DFT results

According to DFT-LDA, Ga2S3 in Imm2 (+0.5% biaxial strain in the (001) plane) has a strain-induced change in total energy of 0.152 meV per atom and a half-trace of the in-plane stress tensor (compression negative) of 0.405 GPa.